Calculated properties

compound & symmetry & method & bulk modulus [GPa] \\
\hline
intermetallic BaCu2InSn & I-4m2 & DFT (PBEsol) & 60 \\